HSE06-D3(BJ) gives the band of the Si-O stretch of OH bonded to Hf and Si (one mode per cell) at the reacting site before the step O-HfCl3* + H2Se → O-HfCl2(SeH)* + HCl (earlier: HfCl4 binds at O-H and loses Cl as HCl) on Q³ α-cristobalite SiO2(101) surface (4.9 SiOH nm⁻²) (1.6 nm² per periodic cell) a mean bond length ⟨r⟩ of the stretching bonds of 1.672 Å.